First-principles data

| Crystal | Symmetry | System | Method | Nearest-neighbour Re–Sb distance, charge state +1 [Å] | Displacement of Re from the lattice site in charge state +1 [Å] | Nearest-neighbour Re–Sb distance, charge state 0 [Å] | Displacement of Re from the lattice site in charge state 0 [Å] | Nearest-neighbour Re–Sb distance, charge state -1 [Å] | Displacement of Re from the lattice site in charge state -1 [Å] |
|---|---|---|---|---|---|---|---|---|---|
| GaAlSb2 | P-4m2 | Re on Ga's site, an ordered alloy | DD-RSH-CAM | 2.58 | 0.04 | 2.56 | 0.01 | 2.57 | 0.12 |